r²SCAN+U run on tetragonal Fe18 O32 Zn5 (I-4, no. 82) finished: compression modulus = 164 GPa
DFT (r2SCAN) run on orthorhombic As2 Cl7 Cs1 (Pnma, no. 62) finished: compression modulus = 7 GPa
DFT (r2SCAN) run on triclinic B4 Ba3 F22 Si1 (P1, no. 1) finished: compression modulus = 43 GPa
DFT (r2SCAN) run on Ca2VMoN4 (P63/mmc) finished: compression modulus = 218 GPa
DFT (r2SCAN) run on YPdPt6Al4 (I-4m2) finished: compression modulus = 186 GPa
DFT (r2SCAN) run on monoclinic La1 O2 (C2/m, no. 12) finished: compression modulus = 79 GPa
DFT (r2SCAN) run on monoclinic B2 Ba2 O6 Sr1 (C2/m, no. 12) finished: compression modulus = 81 GPa
DFT (r2SCAN) run on La4YTi4N10 (I4/mmm) finished: compression modulus = 154 GPa
DFT (r2SCAN) run on rock-salt TaC (Fm-3m) finished: compression modulus = 341 GPa; vs experiment: bulk modulus 330 GPa
DFT (r2SCAN) run on orthorhombic B8 Os2 Zr5 (Immm, no. 71) finished: compression modulus = 242 GPa
r²SCAN+rVV10 run on AgZn2InSe4 (R3m) finished: compression modulus = 68 GPa
DFT (r2SCAN) run on LiTiO2 (Pmc21) finished: compression modulus = 134 GPa
r²SCAN+U run on Fe2Ga2VO8 (P21/m) finished: compression modulus = 167 GPa
r²SCAN+U run on orthorhombic Cu3 O5 Sr2 (Cmmm, no. 65) finished: compression modulus = 115 GPa
DFT (r2SCAN) run on Sc2RhSb (Fm-3m) finished: compression modulus = 107 GPa
DFT (r2SCAN) run on tetragonal Fe4 Nb4 Si4 Ta1 (I4/m, no. 87) finished: compression modulus = 195 GPa
DFT (r2SCAN) run on pyrope garnet Mg3Al2Si3O12 finished: compression modulus = 175 GPa; vs experiment: bulk modulus 174.3 GPa (pyrope, 298 K)
DFT (r2SCAN) run on rhombohedral Mg3 O6 Se1 (R-3, no. 148) finished: compression modulus = 147 GPa
DFT (r2SCAN) run on hexagonal C14 Mo3 V12 (P63/mcm, no. 193) finished: compression modulus = 297 GPa
r²SCAN+U run on orthorhombic Ba1 Fe2 O4 (Cmc21, no. 36) finished: compression modulus = 73 GPa
r²SCAN+U run on ZnWO3 (C2/c) finished: compression modulus = 216 GPa
DFT (r2SCAN) run on cubic Cs1 Mo1 N2 (Fd-3m, no. 227) finished: compression modulus = 115 GPa
DFT (r2SCAN) run on Li6Mn2ON2S (Pc) finished: compression modulus = 56 GPa
r²SCAN+rVV10 run on triclinic Na6P4O10·4H2O (P-1, no. 2) finished: compression modulus = 44 GPa
DFT (r2SCAN) run on tetragonal Co2 Fe1 (I4/mmm, no. 139) finished: compression modulus = 200 GPa
DFT (r2SCAN) run on Na2Fe2Ru2O9 (P-3c1) finished: compression modulus = 151 GPa
DFT (r2SCAN) run on hexagonal B8 Ga1 Ti3 (P6/mmm, no. 191) finished: compression modulus = 240 GPa
DFT (r2SCAN) run on SbO2F (P21/c) finished: compression modulus = 49 GPa
DFT (r2SCAN) run on MnRhAl (P4/mmm) finished: compression modulus = 140 GPa
DFT (r2SCAN) run on tetragonal Cu1 Pd5 V2 (P4/mmm, no. 123) finished: compression modulus = 177 GPa
DFT (r2SCAN) run on anti-CdCl2-type Cs2O (R-3m) finished: compression modulus = 9 GPa
DFT-PBEsol run on MgCoN (Pnma) finished: compression modulus = 155 GPa